We ran r2SCAN on In₃AlRh₂Cu₂Fe₄Hf₄ (space group Fmm2) ((001) biaxial strain, ε = +0.5%) (remark: doubtful) and found that its energy relative to the unstrained cell is 0.535 meV/atom and its mean in-plane stress, positive in tension is 1.034 GPa.
We ran r2SCAN on Cu₁₁Ir (space group P6̄2m) (+3% (112̄0) biaxial strain, out-of-plane dimension fixed) (remark: doubtful) and found that its energy relative to the unstrained cell is 21.94 meV/atom.
We ran r2SCAN+D3(BJ) on GaTlSSe (space group P6₃mc) (+1.2% strain applied along the [112̄0] axis) and found that its energy relative to the unstrained cell is 0.685 meV/atom and its uniaxial stress, positive in tension is 0.807 GPa.
We ran GFN1-xTB (tight binding) on rock-salt InN (-2.4% (001) biaxial strain, out-of-plane dimension fixed) and found that its energy relative to the unstrained cell is 17.65 meV/atom and its mean in-plane stress, positive in tension is -9.128 GPa.
When In₉AgNi₅ (space group P31m) ((0001) biaxial strain, ε = -1%) is calculated with HSE06 (remark: doubtful), the energy relative to the unstrained cell is 2.405 meV/atom.
When Sc5Pt4Sn (space group P4/mmm) (+2.4% uniaxial strain along [100], other dimensions held) is calculated with PBEsol (remark: doubtful), the energy relative to the unstrained cell is 4.358 meV/atom.
When alpha-NbO₂ (+1.2% shear, axes [001] and [110]) is calculated with PBEsol, the energy relative to the unstrained cell is 0.462 meV/atom and the shear stress is 1.012 GPa.
We ran AM05 on Al₃InBAs₅ (space group R3m) (+0.75% shear, axes [112̄0] and [11̄00]) (remark: doubtful: the k-mesh, or the interpolation on it, may be too coarse) and found that its energy relative to the unstrained cell is 0.070 meV/atom and its shear stress is 0.196 GPa.
When rhombohedral NbKO₃ (space group R3m) ((112̄0) biaxial strain, ε = -1.5%) is calculated with LDA, the energy relative to the unstrained cell is 6.179 meV/atom and the mean in-plane stress, positive in tension is -5.216 GPa.
When Sn₂CuNiPd₄ (space group Pmmm) (+4.5% shear, axes [010] and [001]) is calculated with MACE-MPA-0 (machine-learned potential), the energy relative to the unstrained cell is 5.967 meV/atom and the shear stress is 2.737 GPa.
When WTiO₅ (space group Amm2) ((010) biaxial strain, ε = -1%) is calculated with SevenNet-l3i5 (machine-learned potential), the energy relative to the unstrained cell is 3.931 meV/atom and the mean in-plane stress, positive in tension is -4.776 GPa.
When Li2MgSiS4 (space group I-4) (-1% biaxial strain in the (001) plane) is calculated with PET-MAD-S 1.6 (machine-learned potential), the energy relative to the unstrained cell is 0.536 meV/atom and the mean in-plane stress, positive in tension is -0.430 GPa.
When ZrHfSe₁₀ (space group Amm2) ((001) biaxial strain, ε = -3.6%) is calculated with r2SCAN+rVV10, the energy relative to the unstrained cell is 29.42 meV/atom and the mean in-plane stress, positive in tension is -5.324 GPa.
When Al₄RuRh₂ (space group R3m) ((0001) biaxial strain, ε = +2%) is calculated with PET-OMat-S (machine-learned potential), the energy relative to the unstrained cell is 10.04 meV/atom and the mean in-plane stress, positive in tension is 5.242 GPa.
When In₂PtGeO₆ (space group R3) (+1.2% strain applied along the [0001] axis) is calculated with vdW-DF2, the energy relative to the unstrained cell is 0.374 meV/atom and the uniaxial stress, positive in tension is 0.874 GPa.
When C54 Al₂Ru ((001) biaxial strain, ε = +2%) is calculated with optB86b-vdW, the energy relative to the unstrained cell is 11.23 meV/atom and the mean in-plane stress, positive in tension is 6.246 GPa.
When SnIn₂Pd₃Cu₃Sb (space group Pm) (+1.5% (001) biaxial strain, out-of-plane dimension fixed) is calculated with SevenNet-0 (machine-learned potential), the energy relative to the unstrained cell is 5.645 meV/atom and the mean in-plane stress, positive in tension is 3.109 GPa.
We ran PBEsol on Zr₃HfY₄O₁₄ (space group R3̄m) ((0001) biaxial strain, ε = -1.5%) and found that its energy relative to the unstrained cell is 6.158 meV/atom and its mean in-plane stress, positive in tension is -5.040 GPa.
We ran PET-OMat-S (machine-learned potential) on HfWO4 (space group P4/nmm) (+2% biaxial strain in the (001) plane) and found that its energy relative to the unstrained cell is 14.97 meV/atom and its mean in-plane stress, positive in tension is 10.74 GPa.
We ran MACE-MPA-0 (machine-learned potential) on Ti₃HfCN₂ (space group P1) (-2.4% strain applied along the [100] axis) and found that its energy relative to the unstrained cell is 5.769 meV/atom and its uniaxial stress, positive in tension is -6.611 GPa.
When SrPbH2O2ClBr (space group P3m1) (+1.6% uniaxial strain along [11-20]) is calculated with CHGNet 0.3.0 (machine-learned potential), the energy relative to the unstrained cell is 0.362 meV/atom and the uniaxial stress, positive in tension is 0.364 GPa.
We ran r2SCAN on Hf₇Pb₂O₁₆ (space group R3̄) (+3.6% shear, axes [11̄00] and [0001]) and found that its energy relative to the unstrained cell is 5.030 meV/atom and its shear stress is 3.558 GPa.
When GaAlLi₂K₄P₄ (space group I222) ((001) biaxial strain, ε = -0.75%) is calculated with r2SCAN, the energy relative to the unstrained cell is 0.612 meV/atom and the mean in-plane stress, positive in tension is -0.508 GPa.
We ran PET-OMat-S (machine-learned potential) on Ta2Co2Al (space group P4/mbm) (-1.5% biaxial strain in the (001) plane) and found that its energy relative to the unstrained cell is 4.128 meV/atom and its mean in-plane stress, positive in tension is -2.966 GPa.